According to r2SCAN, the (103) surface plane of AgInGeTe₄ (space group I-4) (remark: may be polar) has a surface energy of 0.3 J/m2.